Computed values

layer of atomic F on the Ru/Si-terminated CsCl-type RuSi(110) surface, 9.6 F atoms per nm² | rev-vdW-DF2 (remark: this method missed its lab check on pure metals; metastable, as a structure with another adatom moved lies lower) | E_ads per F atom vs. gas-phase HF − ½ H₂, negative when exothermic: -0.65 eV
atomic F adlayer on the Ni/Si-terminated NiSi(010) surface, b < a < c, F coverage 5.2 nm⁻² | rev-vdW-DF2 (remark: this method missed its lab check on pure metals) | E_ads per F atom vs. gas-phase HF − ½ H₂, negative when exothermic: -1.59 eV
atomic F adlayer on the Co/Si-terminated CoSi₂(110) surface, 9.9 F atoms per nm² | BEEF-vdW on rescaled rev-vdW-DF2 geometries (remark: the same calculation in rev-vdW-DF2 missed its lab check on pure metals; the layer reconstructs the surface, and other reconstructions may be lower; metastable, as a structure with a displaced host atom lies lower) | E_ads per F atom vs. gas-phase HF − ½ H₂, negative when exothermic: -1.04 eV
atomic F adlayer on the Al/Rh-terminated RhAl(110) surface, 10.6 F atoms per nm² | RPBE on rescaled rev-vdW-DF2 geometries (remark: the same calculation in rev-vdW-DF2 missed its lab check on pure metals; the layer reconstructs the surface, and other reconstructions may be lower; metastable, as a structure with another adatom moved lies lower) | E_ads per F atom vs. gas-phase HF − ½ H₂, negative when exothermic: -0.62 eV